Calculated properties

crystal	symmetry	case	lab value	theory	remark	result
Mo4SeTe7	P3m1	-3.6% biaxial strain in the (0001) plane, other dimensions held	-	rev-vdW-DF2	doubtful: two programs disagree under rev-vdW-DF2	orientationally averaged effective hole mass (harmonic average) 0.786 mₑ
Au₂HgSiS₂Se₂	Fmm2	-	-	r2SCAN+D3(BJ)	-	cell volume per atom 23.3 A^3/atom
C₁₈H₁₂N₂Se₂	P1̄	under 6 GPa pressure	-	rVV10	-	maximum first-shell bond length around carbon 1.434 Å; (V − V0)/V0 -17.33 %
RbInAsH	P6₃mc	-	-	GGA-PBEsol	-	orientationally averaged effective hole mass (harmonic average) 0.153 mₑ
MnFe8Pt2Pd	Amm2	+6.75% shear strain between [001] and [010]	-	r²SCAN	not the ground state	spin polarisation near the Fermi level -60.92 %; largest single-site spin moment (m_max) 3.858 μ_B; E_strain -6.593 meV per atom; τ_shear -1.583 GPa
LiNiO₆I	P312	-	-	GGA-PBEsol	-	electron effective mass 2.41 mₑ
Sr₂Mn₂OSe₂F₂	I4/mmm	AFM stacking of FM (101) layers	-	PBEsol+U	-	largest single-site spin moment (m_max) 4.488 μ_B
TaSn₂	P6₄22	-	-	PET-OMAD-S (machine-learned potential)	-	shear modulus (VRH average) 71.23 GPa; Hill Young's modulus EH 180.3 GPa; energy relative to the Fddd phase 106.5 meV per atom; Hill-averaged Poisson ratio 0.266; vL (polycrystal) 4.405 km s⁻¹; polycrystalline transverse sound velocity 2.488 km s⁻¹
Ge4SeTe3	Cm	-1.2% biaxial strain in the (001) plane	-	HSE	-	lattice constant a 7.507 Å; b lattice parameter 4.071 Å; cell parameter along the c axis 13.97 Å; ρ_calc 6.002 g cm⁻³; mean nearest-neighbour distance 2.734 Å; smallest first-neighbour distance of selenium 2.636 Å
MgCd₃S₃Se	Pmmm	-0.75% isotropic strain within the (100) plane	-	BEEF-vdW	-	E_strain 1.184 meV per atom; ⟨σ∥⟩ (tension positive) -0.933 GPa
Sr₃Sc₂ZrO₉	P3̄m1	-	-	r²SCAN	-	cell volume per atom 14.1 A^3/atom
Ag2Te3	Fdd2	+1.8% shear strain between [001] and [100]	-	r²SCAN	-	E_strain 0.574 meV per atom; τ_shear 0.326 GPa
Cs2SrClI3	Immm	-	-	HSE	-	computed Eg 4.86 eV
MnP-type palladium monosilicide	-	-	-	HSE12s	-	D(E) averaged from about 0.2 eV below to about 0.2 eV above EF 0.196 states/eV per atom
MnNi₂Co₃	C2/m	-	-	MEAM (force field)	-	lowest optical phonon frequency at Γ (imaginary shown as negative) 169.9 cm^-1
KTiTe2	R3m	-	-	LDA	doubtful	formation energy from the elements -0.86 eV atom⁻¹
MnPd5	Amm2	-	-	MACE-MPA-0 (machine-learned potential)	-	formation energy from the elements -0.15 eV atom⁻¹
In₇Te	Fm3̄m	uniaxial strain ε = +1.5% along [110]	-	r2SCAN+SOC	doubtful: the k-mesh, or the interpolation on it, may be too coarse	D(E) averaged from about 0.2 eV below to about 0.2 eV above EF 0.359 states/eV per atom
AgCdAlTe₃	Cm	+1.6% isotropic strain within the (001) plane	-	GGA-PBEsol	-	cell volume per atom 31.8 A^3/atom
VSiP	P4/nmm	-	-	r²SCAN	-	D(E) averaged from about 0.2 eV below to about 0.2 eV above EF 0.180 states/eV per atom; shear modulus (VRH average) 123.5 GPa; Hill Young's modulus EH 299.2 GPa; single-crystal elastic constant C11 355.6 GPa; single-crystal elastic constant C12 94.12 GPa; single-crystal elastic constant C13 58.18 GPa
HfTa₃Si₂Ge₂	Pm	-	-	GGA-PBEsol	-	D(E) averaged from about 0.2 eV below to about 0.2 eV above EF 0.550 states/eV per atom
Sn₂Pt₃SSe₉	Cm	-	-	r2SCAN+rVV10	doubtful: it includes the strain energy of another functional's geometry	formation energy from the elements -0.48 eV atom⁻¹
SnMoSe₄	Cm	-	-	HSE	-	D(E) averaged from about 0.2 eV below to about 0.2 eV above EF 0.282 states/eV per atom
Ta₂RhPt	Cmmm	-	-	r²SCAN	-	ρ_calc 17.21 g cm⁻³; mean nearest-neighbour distance 2.820 Å; lattice constant a 5.641 Å; b lattice parameter 7.982 Å; cell parameter along the c axis 2.827 Å; average nearest-neighbor distance at the 12-coordinate Ta site 2.823 Å
CsK₂TlCl₄	P2/m	+0.5% isotropic strain within the (010) plane	-	GGA-PBEsol	-	cell volume per atom 33.5 A^3/atom
Mn₅SeTe₄	I4̄m2	ferromagnetic configuration	-	GGA-PBEsol	-	net spin moment 2.43 Bohr magnetons per atom
Ag₆Cu₂Zn	Fmmm	-	-	PET-OMat-S (machine-learned potential)	-	lowest optical phonon frequency at Γ (imaginary shown as negative) 65.97 cm^-1
Ti₂Si₂MoC₅	P3m1	P3m1 ordering, 12% unlike pairs	-	BLYP	doubtful: it includes the strain energy of another functional's geometry	relative energy taking the P3m1 atomic ordering with 25% unlike-species pairs as zero 10.04 meV per atom
YFe₂GeP	I4mm	uniaxial strain ε = -1.2% along [110]	-	r²SCAN	-	D(E) averaged from about 0.2 eV below to about 0.2 eV above EF 0.536 states/eV per atom; E_strain 1.987 meV per atom; stress along the uniaxial loading direction (positive for tension) -3.436 GPa
cubic stannic oxide	Pa3̄	sheared by +3.38% between the [110] and [001] axes	unstrained SnO2 (P42/mnm): electron mass = 0.3 m_e (density-of-states)	revTPSS	-	electron effective mass 0.14 mₑ
Bi₄As₂Te₃	P3̄m1	-	-	mTASK	-	electron effective mass 0.13 mₑ
AsS	P63mc	-	-	r2SCAN+D3(BJ)	-	D(E) averaged from about 0.2 eV below to about 0.2 eV above EF 0.782 states/eV per atom; average band velocity magnitude at EF 3.853 10⁵ m/s; energy relative to the C2/c phase 611.8 meV per atom